TiMo3 (P4/mmm) by revTPSS → DOS within ~0.2 eV of E_F 0.796 states/eV per atom, ⟨v_F⟩ 5.506 10⁵ m/s
rhombohedral C2NbW (R3m) by PBEsol → DOS within ~0.2 eV of E_F 0.359 states/eV per atom, ⟨v_F⟩ 5.016 10⁵ m/s
InBi (P4/nmm) by r2SCAN-L → DOS within ~0.2 eV of E_F 0.306 states/eV per atom, ⟨v_F⟩ 6.248 10⁵ m/s
hexagonal CScSeY (P-6m2) by r2SCAN → DOS within ~0.2 eV of E_F 0.029 states/eV per atom